Calculated properties

baddeleyite-type TiO2 (space group P2_1/c), +2% biaxial strain in the (100) plane | HSE06 hybrid DFT (remark: doubtful: it includes the strain energy of another functional's geometry) | energy relative to the unstrained cell: 7.437 meV/atom
Hf2Ti3N5 (space group R-3m), +0.8% uniaxial strain along [0001] | PET-OMat-S (machine-learned potential) | energy relative to the unstrained cell: 0.692 meV/atom | uniaxial stress, positive in tension: 2.638 GPa
CaCdCo4O8 (space group F-43m), +2% biaxial strain in the (001) plane, other dimensions held | SevenNet-0 (machine-learned potential) | energy relative to the unstrained cell: 1.213 meV/atom | mean in-plane stress, positive in tension: 0.061 GPa
Ge3Si (space group C2/m), -3% biaxial strain in the (001) plane | DFT (PBE) | energy relative to the unstrained cell: 19.48 meV/atom | mean in-plane stress, positive in tension: -4.705 GPa
monoclinic SnSiO4 (space group P2_1), +1.2% uniaxial strain along [100] | MACE-MPA-0 (machine-learned potential) | energy relative to the unstrained cell: 0.356 meV/atom | uniaxial stress, positive in tension: 0.622 GPa
WMo3Se2Te6 (space group P3m1), +1.5% uniaxial strain along [0001], other dimensions held | rVV10 | energy relative to the unstrained cell: 0.830 meV/atom | uniaxial stress, positive in tension: 0.668 GPa
monoclinic TaW5N6 (space group Pm), +0.8% biaxial strain in the (001) plane | PET-OMat-S (machine-learned potential) | energy relative to the unstrained cell: 2.125 meV/atom | mean in-plane stress, positive in tension: 3.992 GPa
FeSi-type RuSi, +1.5% biaxial strain in the (001) plane | DFT (PBEsol) | energy relative to the unstrained cell: 5.505 meV/atom | mean in-plane stress, positive in tension: 4.504 GPa